MnFeVO5 (Pnma); r²SCAN+U; gain of a spin spiral over the lowest collinear order: 0.0 meV per magnetic atom; twist of the spin spiral: 0 ° per nm; angle from collinear of the spiral's nearest spins that turn: 0.00 °; share of a twist's cost that competing couplings take away: 75 %
Cu$_{2}$FeRh$_{3}$O$_{7}$ (#160); r²SCAN+U; gain of a spin spiral over the lowest collinear order: 16.8 meV per magnetic atom; twist of the spin spiral: 384 ° per nm; period of the spin spiral: 9 Å; angle from collinear of the spiral's nearest spins that turn: 61 °
Cu$_{3}$(SeO$_{3}$)$_{2}$F$_{2}$ (#12); r²SCAN+U+rVV10; gain of a spin spiral over the lowest collinear order: 0.0 meV per magnetic atom; share of a twist's cost that competing couplings take away: 45 %; angle from collinear of the spiral's nearest spins that turn: 0.00 °; twist of the spin spiral: 0 ° per nm
hexagonal FeInO$_{3}$; DFT (r2SCAN); gain of a spin spiral over the lowest collinear order: 7.9 meV per magnetic atom; twist of the spin spiral: 720 ° per nm; period of the spin spiral: 5 Å; angle from collinear of the spiral's nearest spins that turn: 60 °
ScTiO$_{3}$ (#148); r²SCAN+U; gain of a spin spiral over the lowest collinear order: 0.0 meV per magnetic atom; share of a twist's cost that competing couplings take away: 40 %; angle from collinear of the spiral's nearest spins that turn: 0.00 °; twist of the spin spiral: 0 ° per nm
HgReCl$_{6}$ (#163); r²SCAN+rVV10; gain of a spin spiral over the lowest collinear order: 4.2 meV per magnetic atom; twist of the spin spiral: 370 ° per nm; period of the spin spiral: 10 Å; angle from collinear of the spiral's nearest spins that turn: 12 °
InGeRuO$_{6}$ (#149); DFT (r2SCAN); gain of a spin spiral over the lowest collinear order: 4.2 meV per magnetic atom; twist of the spin spiral: 611 ° per nm; period of the spin spiral: 6 Å
La4Co5Ir (C2/m); DFT (r2SCAN); gain of a spin spiral over the lowest collinear order: 0.0 meV per magnetic atom; twist of the spin spiral: 0 ° per nm; angle from collinear of the spiral's nearest spins that turn: 0.00 °
MnIr$_{3}$ (#221); DFT (r2SCAN); gain of a spin spiral over the lowest collinear order: 0.0 meV per magnetic atom; twist of the spin spiral: 0 ° per nm; angle from collinear of the spiral's nearest spins that turn: 0.00 °; share of a twist's cost that competing couplings take away: 85 %
TaWO$_{5}$ (#15); r²SCAN+U; gain of a spin spiral over the lowest collinear order: 0.0 meV per magnetic atom; angle from collinear of the spiral's nearest spins that turn: 0.00 °; twist of the spin spiral: 0 ° per nm
YMnCo$_{2}$B$_{2}$ (#191); DFT (r2SCAN); gain of a spin spiral over the lowest collinear order: 0.0 meV per magnetic atom; twist of the spin spiral: 0 ° per nm; angle from collinear of the spiral's nearest spins that turn: 0.00 °
ZrMn$_{2}$Ru$_{3}$ (#164); DFT (r2SCAN); gain of a spin spiral over the lowest collinear order: 0.0 meV per magnetic atom; twist of the spin spiral: 0 ° per nm; angle from collinear of the spiral's nearest spins that turn: 0.00 °
BaAl8V4O17 (P63/mmc); r²SCAN+U; gain of a spin spiral over the lowest collinear order: 4.1 meV per magnetic atom; twist of the spin spiral: 424 ° per nm; period of the spin spiral: 8 Å; angle from collinear of the spiral's nearest spins that turn: 60 °
MnFeIn$_{2}$O$_{6}$ (#73); r²SCAN+U; gain of a spin spiral over the lowest collinear order: 0.0 meV per magnetic atom; angle from collinear of the spiral's nearest spins that turn: 0.00 °; twist of the spin spiral: 0 ° per nm
Fe$_{4}$CoIr$_{3}$ (#229); DFT (r2SCAN); gain of a spin spiral over the lowest collinear order: 0.0 meV per magnetic atom; twist of the spin spiral: 0 ° per nm; angle from collinear of the spiral's nearest spins that turn: 0.00 °
Sr8Ru4WTeO24 (P2/m); DFT (r2SCAN); gain of a spin spiral over the lowest collinear order: 1.0 meV per magnetic atom